{"compound": "ordered AlP0.5Sb0.5", "space_group": "R3m, rhombohedral", "system": "-3% (10-10) biaxial strain", "method": "DFT (r2SCAN)", "computed band gap [eV]": 0.42}